Simulation summary

According to r²SCAN, CSi<sub>3</sub> in P-4m2 has a calculated band gap of 0.00 eV.